Computed values

With scalar-relativistic LDA, we obtain for an isolated pair of neutral In and Tl atoms (lowest electronic state found, relative to the separate atoms) (remark: not checked against measurements; lacks spin-orbit coupling, which matters here) an interaction energy (1.2 Å apart) of 141.3 eV, an interaction energy (1.3 Å apart) of 91.39 eV, an interaction energy (1.4 Å apart) of 58.83 eV, an interaction energy (1.5 Å apart) of 37.80 eV, an interaction energy (1.6 Å apart) of 24.13 eV and an interaction energy (1.8 Å apart) of 9.278 eV.
With r2SCAN+rVV10, we obtain for hydroxylated α-Al2O3(0001), with 15.3 bridging OH per nm², after adsorbing 0.7 HCl per nm² (1.37 nm² cell) a shift of the vacuum level from the unmodified surface (against the potential deep in the slab) of 1.08 eV.